DFT results

Compound, Symmetry, System, Method, Remark, Result
Zr2AlN, "C2/m, No. 12", -, PBEsol, -, electronic density of states near the Fermi level (within about 0.4 eV) 0.376 states/eV per atom; largest normal-mode wavenumber at the simulation cell's Brillouin-zone center 530.7 cm-1
Tl4O4ClFI2, "Fmm2, No. 42", -, LDA, -, electronic density of states near the Fermi level (within about 0.4 eV) 0.144 states/eV per atom
Sc6SnSiO2, "Fm-3m, No. 225", -, PBEsol, -, electronic density of states near the Fermi level (within about 0.4 eV) 0.899 states/eV per atom; G_VRH 44.44 GPa; E_Hill 118.1 GPa; largest normal-mode wavenumber at the simulation cell's Brillouin-zone center 495.0 cm-1; formation energy referenced to the Pm-3m phases of Sc3SnO and Sc3SiO 11.21 meV/atom; Voigt-Reuss-Hill Poisson ratio ν_VRH 0.329
MgCd2Nd, "Fm-3m, No. 225", -, HSE12, "doubtful: the run may have ended in a false, metastable or unconverged electronic or spin state", electronic density of states near the Fermi level (within about 0.4 eV) 1.090 states/eV per atom; spin polarization ratio near the Fermi energy 52.14 %; largest local spin magnetic moment μ_spin 3.748 μB
ZrNbN2, "P-6, No. 174", in the ZrWN2 lattice, PBEsol, -, electronic density of states near the Fermi level (within about 0.4 eV) 0.410 states/eV per atom
Nb4PdIn, "P2/m, No. 10", -, PBEsol, -, electronic density of states near the Fermi level (within about 0.4 eV) 0.711 states/eV per atom
Sr2CuO3, "Immm, No. 71", -, r2SCAN, -, electronic density of states near the Fermi level (within about 0.4 eV) 0.120 states/eV per atom
BaAu2GaIn, "F222, No. 22", -, r2SCAN+SOC, -, electronic density of states near the Fermi level (within about 0.4 eV) 0.517 states/eV per atom
Ti3Fe3Ir3In2Ga, Imm2, -, PBEsol, -, electronic density of states near the Fermi level (within about 0.4 eV) 0.439 states/eV per atom; G_VRH 98.48 GPa; E_Hill 256.9 GPa; largest normal-mode wavenumber at the simulation cell's Brillouin-zone center 284.6 cm-1; formation energy referenced to the F-43m phases of TiFeIrGa and TiFeIrIn 6.144 meV/atom; Voigt-Reuss-Hill Poisson ratio ν_VRH 0.304
Sn4SiGe5, "R3m, No. 160", -, HSE06, -, electronic density of states near the Fermi level (within about 0.4 eV) 0.035 states/eV per atom; formation energy referenced to the R3m phases of Sn2Si3 and Sn2Ge3 4.325 meV/atom
YRu2GeP, I4mm, -, HSE06, -, electronic density of states near the Fermi level (within about 0.4 eV) 0.267 states/eV per atom
CoGe2, "Fm-3m, No. 225", -, HSE06, -, electronic density of states near the Fermi level (within about 0.4 eV) 0.432 states/eV per atom; largest normal-mode wavenumber at the simulation cell's Brillouin-zone center 245.8 cm-1
ScAuAg, "I4mm, No. 107", -, r2SCAN, -, electronic density of states near the Fermi level (within about 0.4 eV) 0.349 states/eV per atom
VW2S4, "C2/m, No. 12", -, HSE06, -, electronic density of states near the Fermi level (within about 0.4 eV) 0.169 states/eV per atom; spin polarization ratio near the Fermi energy -2.79 %; largest local spin magnetic moment μ_spin 2.511 μB
TiFeIrGa, "F-43m, No. 216", -, vdW-DF-C09, -, electronic density of states near the Fermi level (within about 0.4 eV) 0.366 states/eV per atom
Ta2NbAl9, "Fmmm, No. 69", -, PBEsol, -, "electronic density of states near the Fermi level (within about 0.4 eV) 0.182 states/eV per atom; G_VRH 110.4 GPa; E_Hill 261.2 GPa; Voigt-Reuss-Hill Poisson ratio ν_VRH 0.183; speed of sound (longitudinal, polycrystalline) 6.782 km s⁻¹; polycrystalline shear wave velocity 4.224 km s⁻¹"